DFT results

| Crystal | System | Functional | Remark | Result |
|---|---|---|---|---|
| bare Co(0001) | C atom (bonded to 3 H and C) of intact adsorbed MeCHO, coverage 1.19 per nm² | PBEsol ΔSCF on r2SCAN+rVV10 geometries | - | core-level C 1s binding energy (from the Fermi level, calibrated to one measured line) 284.47 eV |
| amorphous Si<sub>3</sub>N<sub>4</sub> (NH<sub>2</sub>: 4.3 nm⁻², NH: 4.3 nm⁻²) | C atom (in a molecule with no bond to the surface; bonded to H and 2 O) of intact adsorbed HCOOH, adsorbed at an areal density of 0.86/nm² | HSE06 ΔSCF on r2SCAN+rVV10 geometries | its lab check passed, but had no case like this; one small patch, and a learned potential made the glass; the surface is metastable, as it has a lower form; less sure, as electrons probably drifted into a level that the hole pulls down | core-level C 1s binding energy (from the vacuum level of the adsorbate-free surface, calibrated to one measured line) 293.14 eV |
| α-cristobalite SiO2(101) with 2.4 OSiMe3 and 2.4 OH per nm² | C atom (bonded to 2 H, C and Al; C-C 1.53 Å, C-Al 1.98 Å) of intact adsorbed AlEt3, coverage 0.61 per nm² | HSE06 ΔSCF on r2SCAN+rVV10 geometries | its lab check passed, but had no case like this; one of several forms of this termination | core-level C 1s binding energy (from the vacuum level of the adsorbate-free surface, calibrated to one measured line) 287.91 eV |
| (2×2) phase of fcc-site O on Ir(111) at 1/4 ML coverage | C atom (bonded to 3 H and C; 1.8 Å above the adsorbate-free surface's top heavy atom) of intact adsorbed C2H6, adsorbed at an areal density of 0.98/nm² | PBEsol ΔSCF on r2SCAN+rVV10 geometries | - | core-level C 1s binding energy (from the Fermi level, calibrated to one measured line) 283.46 eV |
| clean amorphous InGaZnO<sub>4</sub> | C atom (bonded to 3 H and Al; C-Al 2.03 Å) of intact adsorbed AlMe3, adsorbed at an areal density of 0.86/nm² | PBEsol ΔSCF on r2SCAN+rVV10 geometries | its lab check passed, but had no case like this; one small patch, and a learned potential made the glass; at best metastable, as a reacted form is lower | core-level C 1s binding energy (from the vacuum level of the adsorbate-free surface, calibrated to one measured line) 289.60 eV |
| gaseous chlorodiethylaluminium (AlEt2Cl) | C atom (bonded to 3 H and C; one of 2 alike), one molecule in free space | PBEsol ΔSCF on r2SCAN+rVV10 geometries | its lab check passed, but lacked some of these elements | core-level C 1s binding energy (from the vacuum level, calibrated to one measured line) 290.56 eV; core-level C 1s binding-energy shift (relative to C bonded to 4 H in gaseous CH4) -0.28 eV |
| bare (110)-oriented molybdenum surface | C atom (in C4F4; bonded to F and 2 C, and to Mo of the surface) of reacted hexafluorobutadiene (split into C4F4 (on Mo) and 2 × F (on Mo)), adsorbed at an areal density of 0.89/nm² | PBEsol ΔSCF on r2SCAN+rVV10 geometries | its lab check passed, but had no case like this; other products may be lower | core-level C 1s binding energy (from the Fermi level, calibrated to one measured line) 286.29 eV |
| bare (0001)-oriented ruthenium surface | C atom (bonded to 2 H and 2 C) of intact adsorbed EtCOOH, adsorbed at an areal density of 0.99/nm² | RPBE ΔSCF on r2SCAN+rVV10 geometries | its lab check passed, but had no case like this; the hole is probably overscreened in this small cell; a charge-transfer final state, so the main line may lie higher | core-level C 1s binding energy (from the Fermi level, calibrated to one measured line) 285.88 eV |
| a-Al<sub>2</sub>O<sub>3</sub> functionalized with OH at 7.2 groups/nm² | C atom (in C3H9Si; bonded to 3 H and Si; one of 3 alike) of the adsorbed product of the step O-H* + SiMe3(NMe2) → O-SiMe3* + HNMe2, adsorbed at an areal density of 0.90/nm² | HSE06 ΔSCF on r2SCAN+rVV10 geometries | its lab check passed, but had no case like this; one small patch, and a learned potential made the glass; the surface is metastable, as it has a lower form; the product may have lower forms | core-level C 1s binding energy (from the vacuum level of the adsorbate-free surface, calibrated to one measured line) 288.69 eV |
| hydroxylated (-111) face of monoclinic-phase HfO<sub>2</sub> bearing 2.3 terminal and 2.3 bridging OH groups per square nanometer | C atom (bonded to H, O and 2 C) of intact adsorbed iPrOH, adsorbed at an areal density of 0.76/nm² | PBEsol ΔSCF on r2SCAN+rVV10 geometries | its lab check passed, but had no case like this | core-level C 1s binding energy (from the vacuum level of the adsorbate-free surface, calibrated to one measured line) 291.65 eV |
| bare RuAl(110) | C atom (bonded to 3 H and C) of intact adsorbed BuSH, coverage 1.00 per nm² | RPBE ΔSCF on r2SCAN+rVV10 geometries | its lab check passed, but had no case like this; at best metastable, as a reacted form is lower | core-level C 1s binding energy (from the Fermi level, calibrated to one measured line) 284.53 eV |
| bare (111)-oriented aluminum surface | C atom (in C8H10O2Ru; bonded to 3 C and Ru; one of 2 alike) of the adsorbed product of the step Ru(dmbd)(CO)3 → Ru(dmbd)(CO)2* + CO* (dmbd = 2,3-dimethylbutadiene), adsorbed at an areal density of 0.91/nm² | RPBE ΔSCF on r2SCAN+rVV10 geometries | its lab check passed, but had no case like this; the product may have lower forms | core-level C 1s binding energy (from the Fermi level, calibrated to one measured line) 285.10 eV |
| NH<sub>2</sub>- and H-passivated Si(100)-2×1 (one of each per dimer, NH<sub>2</sub> lining one side of the row and H the other) | C atom (in C5H8O2; bonded to H and 2 C) of reacted acetylacetone (enol) (inserted into a surface Si-Si bond), adsorbed at an areal density of 0.85/nm² | r2SCAN ΔSCF on r2SCAN+rVV10 geometries | other products may be lower | core-level C 1s binding energy (from the vacuum level of the adsorbate-free surface, calibrated to one measured line) 288.20 eV |
| pristine (-111) facet of m-ZrO<sub>2</sub> | C atom (bonded to 2 H, N and C, and to Zr of the surface) of intact adsorbed Hf(NEtMe)4, adsorbed at an areal density of 0.75/nm² | r2SCAN ΔSCF on r2SCAN+rVV10 geometries | its lab check passed, but had no case like this | core-level C 1s binding energy (from the vacuum level of the adsorbate-free surface, calibrated to one measured line) 290.72 eV |
| bare Ge(100), with buckled dimers (p(2×2)) | C atom (bonded to 3 H and C) of intact adsorbed EtSH, coverage 0.78 per nm² | HSE06 ΔSCF on r2SCAN+rVV10 geometries | its lab check passed, but had no case like this | core-level C 1s binding energy (from the vacuum level of the adsorbate-free surface, calibrated to one measured line) 290.23 eV |